Crystal; System; Method; Remark; Result
a-InGaZnO₄ obtained at a quenching rate of 3 K ps⁻¹; "Zn atom (bonded to 4 O; to 5 O without the defect; 2.31 Å from the defect) at an O vacancy with one H 2.2 Å away (charge -1; as H on metal; the missing O was bonded to 1 In, 1 Ga and 2 Zn; the metals nearest to the vacant site are Ga at 1.7 Å, Zn at 1.8 Å, Zn at 2.3 Å, In at 2.4 Å and Zn at 2.9 Å)"; LAK on r2SCAN geometries; "such values missed their lab check; a learned potential made the glass; metals trap two of the electrons, and in HSE06 such forms are almost never as stable as charge +1"; nuclear quadrupole coupling constant C_Q of ⁶⁷Zn 22.5 MHz
CH2CH2OH adsorbed on Rh(111) precovered with 1.9 (MeCp) per nm²; 1.57 nm² cell; RPBE//rev-vdW-DF2; "the same calculation in rev-vdW-DF2 missed its lab check on clean surfaces; the clean surface's cell may differ in width"; ΔΔE_ads vs. clean surface (positive = weaker binding) 0.30 eV